First-principles data

r2SCAN+rVV10 run on P4/nmm LaOF(100) on Cc Cu2GeSe3(010) finished: work of separation = 1.25 J/m², shortest distance across = 1.82 Å, interface dipole = -3.00 eV
r2SCAN+rVV10 run on monolayer BiOCl on Re(0001) finished: unrelaxed work of separation = 0.513 J/m², spacing = 2.67 Å, work function of the contact = 5.13 eV, change of vacuum level on adding the sheet = -0.783 eV
r2SCAN+rVV10 with HSE06 band edges run on SnSe2/SnS bilayer (remark: unreliable, as it has next to no gap; this method failed a lab check: barrier for holes) finished: hole barrier from the lower sheet into the upper = 0.817 eV
r2SCAN with HSE06 band edges run on a-ZrO2 with a NiSb metal gate (remark: a learned potential made the glass; doubtful) finished: hole barrier = 3.20 eV
r2SCAN with hybrid band edges run on 4H-SiC–a-ScTaO4 interface (remark: a learned potential made the glass) finished: hole barrier = 2.16 eV
r2SCAN+rVV10 with HSE06 band edges run on Ba2ZnBi2(110) [Ibam] covered by Pt2Si(101) [I4/mmm] (remark: this method failed a lab check: a barrier's change between two metals on one substrate) finished: electron barrier = 0.199 eV, hole barrier = -0.167 eV
HSE06 with spin–orbit coupling run on AlGaAs (56.25% Al)/In0.25Al0.625Ga0.125As heterojunction, strained to GaAs (001) finished: electron barrier from the first layer into the second = -0.0958 eV, hole barrier from the first layer into the second = -0.0719 eV, calculated first layer's gap = 1.96 eV, calculated second layer's gap = 1.79 eV
r2SCAN+rVV10 run on WSi2(001) [I4/mmm]/Ca3AsN(001) [Pnma], lattice match 2 finished: shortest distance across = 2.63 Å, interface dipole = 2.45 eV